Calculated properties

crystal & space group & observed & theory & remark & heat of formation [eV per atom] \\
\hline
La8Ge3Se5 & #166 & - & PET-OMat-S (machine-learned potential) & - & -1.62 \\
Ag3InTiSe4 & #215 & - & r2SCAN & - & -0.55 \\
Ba2IrNiZn6 & #166 & - & PBEsol & - & -0.25 \\
RbO2F2 & #12 & - & HSE06 & doubtful: it includes the strain energy of another functional's geometry & -0.77 \\
LaPdCuSn2 & P21/m & - & r2SCAN & - & -0.69 \\
2H-zinc(II) selenide & - & ZnSe (F-43m): formation enthalpy -163 kJ/mol & SevenNet-0 (machine-learned potential) & - & -0.72 \\
ordered MoTa0.5Nb1.5AlC3 & #6 & - & PBEsol & - & -0.24 \\
Li5Y3 & #38 & - & HSE06 & doubtful & 0.17 \\